an intermediate of the gas-phase ligand exchange WO2Cl2 + BBr3 → WO2BrCl + BBr2Cl, singlet, with both the old and the new bonds by ωB97X-D3(BJ) => W–Cl distance (bond broken in the reaction) 2.57 Å, W-Cl MBO (bond broken on reaction) 0.47, B–Br distance (bond broken in the reaction) 2.13 Å, B-Br MBO (bond broken on reaction) 0.77, W–Br distance (bond formed in the reaction) 2.57 Å, MBO of the W–Br bond that forms in the reaction 0.66
homogeneous gas reaction in which WH(O)2Cl and BH3 swap ligands to yield WH2(O)2 and BH2Cl by ωB97X-D3(BJ) => d(W-Cl) for the reacting bond of reactant 1 2.26 Å, Mayer bond order in reactant 1 of the W–Cl bond involved in the reaction 1.08, net charge on the W atom in reactant 1 by Hirshfeld partitioning 0.77 e, length of the reacting B–H bond in the second reactant 1.20 Å, Mayer bond index for the B-H bond that reacts in the second reactant 0.98, Hirshfeld atomic charge q(B) in the second reactant 0.18 e
gas-phase conversion of WO2Cl2 to WO2(OOH)Cl via protonolysis by H2O2 with release of HCl by ωB97X-D3(BJ) => d(W-Cl) for the reacting bond of reactant 1 2.25 Å, Mayer bond order in reactant 1 of the W–Cl bond involved in the reaction 1.09, net charge on the W atom in reactant 1 by Hirshfeld partitioning 0.78 e, length of the reacting H–O bond in the second reactant 0.97 Å, Mayer bond index for the H-O bond that reacts in the second reactant 0.98
the gas-phase ligand exchange WH3Cl3 + SiH4 → WH4Cl2 + SiH3Cl by ωB97X-D3(BJ) => d(W-Cl) for the reacting bond of reactant 1 2.26 Å, Mayer bond order in reactant 1 of the W–Cl bond involved in the reaction 1.15, net charge on the W atom in reactant 1 by Hirshfeld partitioning 0.44 e, length of the reacting Si–H bond in the second reactant 1.48 Å, Mayer bond index for the Si-H bond that reacts in the second reactant 0.96, Hirshfeld atomic charge q(Si) in the second reactant 0.29 e